Task: estimate the HISS result for the (100) surface of monoclinic Pd₄AuIn [C2/m] (d_slab = 4.2 Å) (remark: doubtful: it includes the strain energy of another functional's geometry).
Answer: surface energy 1.36 J/m²